Calculated properties

Task: estimate the r2SCAN result for tetragonal ScZrPdZn (P4mm, #99).
Answer: interband ε2 (3 eV) 9.6 and interband ε2 (5 eV) 9.8

Task: estimate the r2SCAN result for tetragonal ScTi₃Co₄ (P4/mmm, #123).
Answer: interband ε2 (0.5 eV) 22, interband ε2 (0.75 eV) 10, interband ε2 (1 eV) 8.4, interband ε2 (1.25 eV) 11, interband ε2 (1.5 eV) 16 and interband ε2 (2 eV) 20

Task: estimate the r2SCAN result for Sc5Pd6Al (Immm).
Answer: interband ε2 (3 eV) 5.5 and interband ε2 (5 eV) 14

Task: estimate the r2SCAN result for orthorhombic Sc₂AgS (Cmcm, #63).
Answer: interband ε2 (3 eV) 7.3 and interband ε2 (5 eV) 5.2

Task: estimate the r²SCAN+rVV10 result for tetragonal CaIn₂Bi₂ (I4/mmm, #139).
Answer: interband ε2 (3 eV) 14 and interband ε2 (5 eV) 4.5

Q: What does r²SCAN+rVV10 give for monoclinic Ca₅YTe₆ (C2/m, #12)?
A: The interband ε2 (3 eV) is 2.5 and the interband ε2 (5 eV) is 8.5.

Q: What does r²SCAN+rVV10 give for orthorhombic Ca₂SnP (Cmcm, #63)?
A: The interband ε2 (3 eV) is 7.9 and the interband ε2 (5 eV) is 4.7.

Q: What does r2SCAN give for orthorhombic Ca₂RhZn (Amm2, #38)?
A: The interband ε2 (0.5 eV) is 29, the interband ε2 (0.75 eV) is 39, the interband ε2 (1 eV) is 35, the interband ε2 (1.25 eV) is 21, the interband ε2 (1.5 eV) is 21 and the interband ε2 (2 eV) is 13.

Task: estimate the r2SCAN result for tetragonal La₂AuGaAl₆ (P4mm, #99).
Answer: interband ε2 (0.5 eV) 95, interband ε2 (0.75 eV) 57, interband ε2 (1 eV) 51, interband ε2 (1.25 eV) 39, interband ε2 (1.5 eV) 32 and interband ε2 (2 eV) 26

Q: What does r2SCAN give for Mg3TiIr2 (Fd-3m)?
A: The interband ε2 (0.5 eV) is 42, the interband ε2 (0.75 eV) is 28, the interband ε2 (1 eV) is 27, the interband ε2 (1.25 eV) is 24, the interband ε2 (1.5 eV) is 21 and the interband ε2 (2 eV) is 22.

Q: What does r2SCAN give for orthorhombic Th₃Pt₄Al₄ (Immm, #71)?
A: The interband ε2 (3 eV) is 16 and the interband ε2 (5 eV) is 7.9.

Q: What does r2SCAN give for trigonal Y₃ScAl₈ (P3m1, #156)?
A: The interband ε2 (0.5 eV) is 72, the interband ε2 (0.75 eV) is 42, the interband ε2 (1 eV) is 35, the interband ε2 (1.25 eV) is 25, the interband ε2 (1.5 eV) is 21 and the interband ε2 (2 eV) is 28.

Task: estimate the r2SCAN result for tetragonal SrPdZnGa₂ (I-4m2, #119).
Answer: interband ε2 (3 eV) 7.1 and interband ε2 (5 eV) 5.8

Q: What does r2SCAN give for orthorhombic TiNi₂B₄ (Immm, #71)?
A: The interband ε2 (3 eV) is 12 and the interband ε2 (5 eV) is 8.8.

Q: What does r2SCAN give for trigonal LiY₃Rh₂ (P-3m1, #164)?
A: The interband ε2 (0.5 eV) is 47, the interband ε2 (0.75 eV) is 46, the interband ε2 (1 eV) is 33, the interband ε2 (1.25 eV) is 21, the interband ε2 (1.5 eV) is 17 and the interband ε2 (2 eV) is 13.

Task: estimate the r2SCAN result for tetragonal LaNi₂GeAs (P4/nmm, #129).
Answer: interband ε2 (0.5 eV) 44, interband ε2 (0.75 eV) 33, interband ε2 (1 eV) 22, interband ε2 (1.25 eV) 16, interband ε2 (1.5 eV) 14 and interband ε2 (2 eV) 13